First-principles data

## Ca2MgAg3Sn4 (P-4m2, #115)
r2SCAN results
interband ε2 (0.5 eV): 40
interband ε2 (0.75 eV): 27
interband ε2 (1 eV): 22
interband ε2 (1.25 eV): 20
interband ε2 (1.5 eV): 16
interband ε2 (2 eV): 16

## TaMoB3 (Cmcm, #63)
r2SCAN results
states at Fermi level with spin-orbit coupling: 0.29 per eV per atom

## C8H18Cu2I2N2 (P21/c, #14)
r²SCAN+rVV10 results
mean electron effective mass: 1.20 electron masses

## 6H-PbI2 (P3m1)
r²SCAN+rVV10 results
electron density of states mass: 0.48 m_e
effective density of conduction states at 300 K: 8.4e+18 per cm³
distance to the next conduction band: 0.01 eV
hole mass: 1.1 m_e
hole density of states mass: 1.1 m_e
effective density of valence states at 300 K: 2.7e+19 per cm³

## Mn2Zr3Se8 (C2/m, #12)
r²SCAN+rVV10 results
elastic constant (C46): -1.5 GPa

## Mg6RhIr2 (P-3m1, #164)
r2SCAN results
mean Bader charge (Mg): 1.53 e
mean Bader charge (Rh): -1.79 e
mean Bader charge (Ir): -3.70 e

## MnPd2Zn (Pmmm, #47)
r2SCAN results
electrons per atom (filled shells, Mn 3d): 5.4
band centre from the Fermi level (filled shells, Mn 3d): -3.57 eV
electrons per atom (filled shells, Pd 4d): 9.5
band centre from the Fermi level (filled shells, Pd 4d): -3.58 eV
electrons per atom (filled shells, Zn 3d): 10
band centre from the Fermi level (filled shells, Zn 3d): -7.64 eV

## V6Mo5Al (Immm, #71)
r2SCAN results
remark: metallic, and in good metals electrons carry most of the heat
bulk over shear modulus: 2.87
longitudinal sound speed: 6.41 km/s
transverse sound speed: 3.12 km/s
mean sound speed: 3.51 km/s
Debye temperature: 431 K
minimum lattice thermal conductivity: 1.2 W/(m K)